First-principles data

| Compound | Space group | System | Functional | Remark | Highest Γ-point phonon frequency [cm^-1] |
|---|---|---|---|---|---|
| LaGa3 | Pmmn | - | HSE06 | without LO-TO splitting | 190 |
| Heusler ScCu2In | Fm-3m | -2% biaxial strain in the (001) plane | PBEsol | without LO-TO splitting | 247 |